Simulation summary

| crystal | space group | case | method | remark | superconducting temperature with 0.1 electrons per atom in r2SCAN [K] | superconducting temperature by anisotropic theory with 0.1 electrons per atom in r2SCAN [K] | electron-phonon coupling λ with 0.1 electrons per atom in r2SCAN | logarithmic mean energy of the phonons that couple with 0.1 electrons per atom in r2SCAN [meV] |
|---|---|---|---|---|---|---|---|---|
| PdK2H6 | Fm-3m | carriers: electrons, per-atom: 0.1 | r2SCAN meta-GGA | - | 0.8 | 1.0 | 0.34 | 77.3 |
| InSmS3 | Pnma | carriers: electrons, per-atom: 0.1 | r2SCAN meta-GGA | - | 7.6 | 8.1 | 0.77 | 15.8 |
| Ge2Si | P4_2/ncm | carriers: electrons, per-atom: 0.1 | r2SCAN meta-GGA | - | 4.2 | 4.3 | 0.70 | 12.1 |
| Al2NaRbTe4 | P4/mcc | carriers: electrons, per-atom: 0.1 | r2SCAN meta-GGA | - | 13.9 | 14.2 | 1.88 | 7.6 |
| Cu3TaTe4 | P-43m | carriers: electrons, per-atom: 0.1 | r2SCAN meta-GGA | - | 0.4 | 0.4 | 0.40 | 9.3 |
| rhombohedral arsenic(III) telluride | - | carriers: electrons, per-atom: 0.1 | r2SCAN meta-GGA | the doped crystal may be unstable | 15.7 | 16.3 | 2.03 | 7.6 |
| dilithium telluride (Li2Te) | P4/nmm | carriers: electrons, per-atom: 0.1 | r2SCAN meta-GGA | - | 19.3 | 19.3 | 1.83 | 10.4 |
| β-cristobalite-type germanium oxide | I-42d | carriers: electrons, per-atom: 0.1 | r2SCAN meta-GGA | - | 8.0 | 8.2 | 0.75 | 19.6 |
| Hf2ZrN4 | Fd-3m | carriers: electrons, per-atom: 0.1 | r2SCAN meta-GGA | - | 10.5 | 17.9 | 0.64 | 36.1 |
| Al4Si4C7 | R-3m | carriers: electrons, per-atom: 0.1 | r2SCAN meta-GGA | - | 13.6 | 19.5 | 0.78 | 27.8 |
| SrLi2SiTe4 | I-42m | carriers: electrons, per-atom: 0.1 | r2SCAN meta-GGA | - | 10.8 | 11.2 | 1.74 | 6.4 |
| silicon(IV) selenide (SiSe2) | Ibam | carriers: electrons, per-atom: 0.1 | r2SCAN meta-GGA | - | 13.5 | 15.0 | 1.24 | 11.8 |
| ordered Cd0.5Zn0.5Se | P3m1 | carriers: electrons, per-atom: 0.1 | r2SCAN meta-GGA | - | 4.8 | 4.9 | 1.06 | 5.6 |
| BiLiTe2 | Fd-3m | carriers: electrons, per-atom: 0.1 | r2SCAN meta-GGA | the doped crystal may be unstable | 9.2 | 9.6 | 1.71 | 5.5 |
| CdSrO2 | Fd-3m | carriers: electrons, per-atom: 0.1 | r2SCAN meta-GGA | - | 34.1 | 34.5 | 3.69 | 9.7 |
| ScSiSe3 | R-3 | carriers: electrons, per-atom: 0.1 | r2SCAN meta-GGA | - | 0.0 | 0.0 | 0.12 | 19.4 |